When Pa(BH<sub>4</sub>)<sub>3</sub> [#226] is calculated with r²SCAN shifted to the HSE06 gap, the direct-transition absorption coefficient α(589 nm) is 9.4 per μm and the theoretical maximum power conversion efficiency of a 0.5 μm thick solar cell from direct absorption is 31.4 %.
When AlTi<sub>4</sub>Te<sub>8</sub> [#216] is calculated with r²SCAN+rVV10 shifted to the HSE06 gap, the direct-transition absorption coefficient α(589 nm) is 30 per μm and the theoretical maximum power conversion efficiency of a 0.5 μm thick solar cell from direct absorption is 17.2 %.
We ran r²SCAN shifted to the HSE06 gap on half-Heusler TaIrSn and found that its direct-transition absorption coefficient α(589 nm) is 0.00 per μm and its theoretical maximum power conversion efficiency of a 0.5 μm thick solar cell from direct absorption is 9.8 %.
We ran r²SCAN shifted to the HSE06 gap on NaAg<sub>3</sub>S<sub>2</sub> [#227] and found that its direct-transition absorption coefficient α(589 nm) is 0.12 per μm and its theoretical maximum power conversion efficiency of a 0.5 μm thick solar cell from direct absorption is 12.8 %.